formula & symmetry & case & functional & remark & result \\
\hline
orthorhombic SiTe₂ & Ibam & - & diffusion Monte Carlo on cohesion (with LDA's fixed nodes) & - & DMC cohesive energy 3.28 eV atom⁻¹ \\
cubic TaV₃Ru₄ & Im3̄m & - & DFT (r2SCAN) & - & magnetic moment per atom 0.41 μB/atom \\
tetragonal MnCoGe & P4/nmm & - & DFT (r2SCAN) & - & compression modulus 119 GPa \\
orthorhombic Cs₃SmSb₂ & Pccm & - & r2SCAN+rVV10 & 4f levels left out & computed band gap 1.06 eV \\
monoclinic Ag₂BiGeO₅ & P2₁/c & - & r2SCAN+rVV10 & - & D_calc 7.47 g/cm^3; energy above the convex hull of competing phases 94 meV atom⁻¹; energy of cohesion 4.03 eV atom⁻¹ \\
tetragonal ordered VFe₂Sn₀.₅Ge₀.₅ & P4/mmm & - & DFT (r2SCAN) & - & elastic shear modulus 90 GPa; modulus of elasticity 228 GPa \\
trigonal FeInGaAlO₆ & P3m1 & - & r2SCAN+U & - & volume per atom 10.7 Å3/atom \\
orthorhombic Fe₂O(AsO₄) & Pnma & - & r2SCAN+U & - & maximum local moment m_max 3.82 μ_B; saturation magnetic polarisation Js 0.00 T; energy change from FM to the most stable non-FM ordering -82 meV per magnetic atom \\
monoclinic PtN₂O₇ & Pc & - & r2SCAN+rVV10 & - & heat of formation -0.31 eV atom⁻¹ \\
triclinic Ni₂Cu₇Ge₃P₁₀ & P1 & no spin & r2SCAN+rVV10 & - & heat of formation -0.13 eV atom⁻¹ \\
orthorhombic Ni₂·H₂O & Pma2 & - & r2SCAN+rVV10 & the magnetic order is undecided & magnetic moment per atom 0.30 μB/atom \\
tetragonal Li₄Pm₂TlIn & P4/mmm & (001) facet & r2SCAN+rVV10 & - & specific surface energy 1.04 J m-2 \\
triclinic RuAu₃P₃ & P1 & - & r2SCAN+rVV10 & - & volume per atom 16.4 Å3/atom \\
cubic Ta₄As₃ & I4̄3d & - & DFT (r2SCAN) & - & D_calc 13.19 g/cm^3; energy above the convex hull of competing phases 204 meV atom⁻¹; energy of cohesion 6.15 eV atom⁻¹; electronic density of states at the Fermi level N(EF) 0.55 per eV per atom \\
cubic Ta₆ReAu & Pm3̄ & (111) facet & DFT (r2SCAN) & - & work function Φ 3.94 eV \\
Co3Cu5 & P-3m1 & - & DFT (r2SCAN) & - & elastic shear modulus 73 GPa; modulus of elasticity 192 GPa \\
tetragonal Li₂Mn₄GaGe & P4/mmm & - & DFT (r2SCAN) & - & heat of formation -0.18 eV atom⁻¹ \\
ZrSbAs & P4/nmm & - & r2SCAN+rVV10 & - & heat of formation -0.81 eV atom⁻¹ \\
trigonal Fe₁₈C₅ & P312 & - & r2SCAN with spin-orbit coupling, self-consistent & - & self-consistent r2SCAN magnetocrystalline anisotropy constant K 1.64 MJ/m³; MCA energy per magnetic atom calculated self-consistently with r²SCAN 0.137 meV \\
cubic Co₆NiGe & Fm3̄m & - & DFT (r2SCAN) & - & maximum local moment m_max 1.85 μ_B; saturation magnetic polarisation Js 1.45 T; abs((N_↑ − N_↓)/(N_↑ + N_↓)) at EF 68 %; energy change from FM to the most stable non-FM ordering 47 meV per magnetic atom \\
monoclinic Co₇Ge₃ & C2/m & (310) facet & DFT (r2SCAN) & - & work function Φ 4.55 eV \\
monoclinic TiTa₃C & P2₁/m & - & DFT (r2SCAN) & the magnetic order is undecided & maximum local moment m_max 0.61 μ_B; saturation magnetic polarisation Js 0.00 T; abs((N_↑ − N_↓)/(N_↑ + N_↓)) at EF 0.00 %; energy change from FM to the most stable non-FM ordering -3 meV per magnetic atom \\
tetragonal CrV₂O₇ & I4̄m2 & - & DFT (r2SCAN) & - & heat of formation -2.24 eV atom⁻¹ \\
Sr2MgHgSn2 & P3m1 & - & HSE06 with spin-orbit coupling & - & SOC-included electronic gap at the HSE06 level 0.00 eV \\